First-principles data

Within r²SCAN, Na on the Ga site in GaN (gallium nitride) (charge 0, Cs but nearly C3v symmetry, local vibrational mode: the 2nd highest of 4, mainly a stretch of N-Na, in a phonon gap) is found to have a modal KE fraction (N neighbour, 2.21 Å from defect Na) of 0.68 and a kinetic energy distribution (KED) fraction for the Na atom in the defect of 0.10.

Within r²SCAN, the complex formed by Mg on the Si site and interstitial C in 4H-silicon carbide (4H polytype, charge +1, Cs symmetry, local vibrational mode: the 5th highest of 8, mostly of atoms other than the defect's C and Mg, in a phonon gap) is found to have an E_kin(atom)/E_kin(mode) for C at 1.68 Å from the defect's C (higher ratio of 2 such atoms) of 0.27, a fractional contribution to the mode kinetic energy from the lesser contributor of 2 carbon atoms 1.68 Å from the defect's carbon of 0.24, a fractional contribution to the mode kinetic energy from one C neighbor 1.52 Å from the defect's C of 0.17, a squared amplitude of the normalized mass-weighted eigenvector on a C atom 2.11 Å from the defect Mg of 0.07 and a kinetic energy distribution (KED) fraction for the C atom in the defect of 0.02.